First-principles data

hexagonal WMoS₄ in P6̄m2, hexagonal
functional: r2SCAN+rVV10
lowest Γ-point phonon frequency excluding acoustic modes (imaginary reported as negative): 28.24 cm⁻¹

hexagonal Cs₄PCl in P6̄m2, hexagonal
functional: PET-MAD-S 1.6 (machine-learned potential)
lowest Γ-point phonon frequency excluding acoustic modes (imaginary reported as negative): 30.18 cm⁻¹

trigonal PtMoSe₄ in P3̄m1, trigonal
functional: GFN1-xTB (tight binding)
remark: doubtful: it relaxed to a cell whose proportions differ from the given one's by over 8%
lowest Γ-point phonon frequency excluding acoustic modes (imaginary reported as negative): 21.45 cm⁻¹

RuCoIr2Si8 in P4mm
functional: MACE-MPA-0 (machine-learned potential)
lowest Γ-point phonon frequency excluding acoustic modes (imaginary reported as negative): 71.93 cm⁻¹